At the HSE level, Cd2GeTe4 [I-42m] shows a calculated band gap of 1.93 eV. According to r²SCAN, C6H12O6Re2S2 [P-1, No. 2] (at 4 GPa) has a calculated band gap of 2.15 eV.